Calculated properties

GaTe, sheet, +1.5% biaxial strain in its plane | DFT (PBE) | wavenumber of the lowest-lying optical phonon at the Brillouin zone centre (negative if imaginary): 43.22 cm⁻¹